Computed values

With ωB97M-V//PBE0-D3(BJ), we obtain for the gas-phase reaction As(NEt2)3 → As(NEt2)2 + NEt2 (remark: not checked against measurements) a bond dissociation enthalpy at 298 K of 230.5 kJ/mol, a ΔG (298 K, 1 bar) of 164 kJ/mol, a ΔG (500 K, 1 bar) of 119 kJ/mol and a ΔG (700 K, 1 bar) of 75 kJ/mol.